DFT results

1. CaSbSi2 [P-1, No. 2], ISPIN = 1: DFT (r2SCAN) volume per atom 26.1 A^3/atom